With r2SCAN meta-GGA, we obtain for Ag<sub>5</sub>InZn (P4/mmm, no. 123) a lattice constant a of 4.261 Å and a lattice constant c of 7.105 Å.